First-principles data

[r2SCAN] Pd₂ThO₄ (#88): net magnetic moment μ = 0.00 Bohr magnetons per atom
[r2SCAN] zircon-type YAsO4 (I41/amd), interstitial F: Eb of one added F atom = -0.25 eV, lattice volume expansion due to a single fluorine interstitial = 4.1 Å³, M_tot(host cell + one F atom) − M_tot(host cell) = 1 Bohr magnetons
[r2SCAN+rVV10] La5Ge3N (I4/mcm): E_form = -1.09 eV per atom
[r2SCAN+rVV10] BiGeTe3 (P-31m): E_form = -0.19 eV per atom
[r2SCAN] BaV8O21 (P-1), (011) surface: IP = 7.37 eV
[r2SCAN] NbRh(101) (#123): r²SCAN adsorption energy of H = -0.89 eV, r²SCAN adsorption energy of N = -2.11 eV, hydrogen adsorption energy minus nitrogen adsorption energy with the r2SCAN meta-GGA functional = 1.218 eV
[r2SCAN+rVV10] Sr₂GaBr (#63): V/N = 31.6 Å3/atom
[r2SCAN] CuNi3O6 (Cmmm): elongation of the crystal's equilibrium form = 1.06
[HSE06] Na₁₆Pt₇ZrH₁₆F₆₄ (#12): theoretical band gap = 4.77 eV
[HSE06] Zr₃PtC (#63): calculated density = 9.10 g/cc, energy relative to the most stable decomposition products = -6 meV/atom
[derived from a search for surface states (r2SCAN+rVV10)] Pb₂TeS (#166): surface-to-bulk band gap ratio (semilocal DFT) = 100 %
[r2SCAN] Mg₄Al₆O₁₂Se (#217): modulus of rigidity = 43 GPa, modulus of elasticity = 114 GPa
[r2SCAN+rVV10] AgAl3As2Te2 (Pm): V/N = 26.2 Å3/atom
[r2SCAN] Pd15SnB8 (Cm): modulus of rigidity = 39 GPa, modulus of elasticity = 108 GPa
[HSE06] RbKCO₃ (#15): theoretical lowest direct bandgap = 5.45 eV, theoretical band gap in the presence of spin-orbit coupling = 5.45 eV, calculated density = 3.01 g/cc, energy relative to the most stable decomposition products = -5 meV/atom
[r2SCAN] RaLaAlO₄ (#19): E_form = -3.36 eV per atom